Computed values

Calculations on the layered Ruddlesden-Popper perovskite Ba4Hf3O10 ((001) film at -2% biaxial strain, space group Cmce, the ideal Ruddlesden-Popper cell's axes a ≤ b, single domain at 0 K and fixed strain) with r2SCAN+rVV10 with PBEsol's Born charges and ε∞ (remark: not checked against measurements) yield an average static permittivity ⟨ε_s⟩ of 26.0, an out-of-plane ε(0) of 27.2, a static κ along the a axis of 25.5, a total (electronic + ionic) dielectric constant along b of 25.5 and a zero-frequency relative permittivity for E ∥ c of 27.2.

Calculations on one He atom in vitreous SnO2 with transition-state theory on r2SCAN on r2SCAN+rVV10 geometries (remark: not checked against measurements; a learned potential made the glass; uncertain by an order of magnitude or more; a real film may be far more permeable) yield a dilute-gas permeability at 25 °C (log10 of the value in mol/(m s Pa), median of 5 cells) of -43.6, a dilute-gas permeability at 200 °C (log10 of the value in mol/(m s Pa), median of 5 cells) of -32.3 and a dilute-gas permeability at 400 °C (log10 of the value in mol/(m s Pa), median of 5 cells) of -26.7.

Calculations on gaseous SiHCl2I (name: dichloroiodosilane) with binary-encounter-Bethe (BEB) theory on G0W0 levels//ωB97X-D3(BJ) (remark: not checked against measurements) yield a total electron impact ionisation cross-section at 12 eV of 0.608 Å², a total electron impact ionisation cross-section at 15 eV of 2.76 Å², a total electron impact ionisation cross-section at 20 eV of 6.69 Å², a total electron impact ionisation cross-section at 30 eV of 11.6 Å², a total electron impact ionisation cross-section at 50 eV of 14.9 Å² and a total electron impact ionisation cross-section at 70 eV of 15.2 Å².

Calculations on the reaction Al(CH3CH(CH2)CH3)2Cl* → Al(CH3CH(CH2)CH3)Cl* + CH3CH(CH2)CH3* on Al/Cu-terminated η2-CuAl(001) (axes b < c < a) with r2SCAN+rVV10//rev-vdW-DF2 (remark: this method puts whole depositions too far uphill) yield a reaction energy with each species adsorbed separately of -0.04 eV.

With rev-vdW-DF2, we obtain for the reaction NH3* → NH2* + H* on Ir(211) precovered with 1.6 hfac per nm² (1.82 nm² cell, hfac: hexafluoroacetylacetonate) (remark: this method missed its lab check on clean surfaces' barriers; the clean surface's cell may differ in width) a transition-state energy relative to that on the clean surface, both referenced to the gas phase of -0.11 eV.

With harmonic transition-state theory on r2SCAN+rVV10//rev-vdW-DF2, we obtain for the bond-breaking step N2O* → N2* + oxygen adatom on ruthenium (0001) with a preadsorbed CO density of 9.8 nm⁻² (1.02 nm² cell) (remark: the same calculation in rev-vdW-DF2 missed its lab check on clean surfaces' barriers) a log10 k_f(200 °C) in s⁻¹ of 7.3, a log10 k_f(300 °C) in s⁻¹ of 8.1, a log10 k_f(400 °C) in s⁻¹ of 8.7, a log₁₀(k_−1/s⁻¹), reverse step, per site with θ = 1 for each reacting adsorbate, T = 300 °C of -16.9 and a log10 of the reactive sticking coefficient at 300 °C, neglecting site blocking by the layer of -0.2.

Calculations on a Fe_Zn center in Zn4SeS3 [#215] (an ordered alloy) with HSE06 (remark: less sure for a partly filled d or f shell; the host's gap may be too narrow; this method missed its lab check) yield a charge-state transition level (+/0) referenced to the VBM of 0.56 eV and a charge-state transition level (+/0) under the CBM of 2.48 eV.

With HSE06 + one-dimensional multiphonon theory, we obtain for a B_Si center in zircon-type HfSiO4 (net spin 1 μB at charge 0 and 0 μB at charge -1) (remark: the carrier moves to other atoms on the way, and a lower barrier may exist; near or past the s-wave limit, so it only shows fast capture; such values missed their lab check badly, and real capture can be far faster) a direct MPE hole capture cross section at 300 K (initial charge -1) of 8e-13 cm², a direct MPE hole capture cross section at 150 K (initial charge -1) of 1.5e-12 cm², a direct MPE hole capture cross section at 450 K (initial charge -1) of 5.5e-13 cm², a hole capture coefficient C_p at 300 K by direct multiphonon capture, initial charge state -1 of 5e-06 cm³/s and an apparent activation energy E_σ for hole capture at charge -1, from the cross-section near 300 K of -0.02 eV.